Calculated properties

We ran r2SCAN on AuAg3Sn4 in Pmma and found that its density of states within about 0.4 eV of the Fermi energy is 0.345 states/eV per atom. We ran PBEsol on HfZrTiN3 (hafnium zirconium titanium nitride) in C2/m (ε_biax = +1% in the (001) plane, all other strains zero) and found that its density of states within about 0.4 eV of the Fermi energy is 0.318 states/eV per atom, its strain energy is 4.110 meV atom⁻¹ and its mean biaxial stress (tension positive) is 6.144 GPa.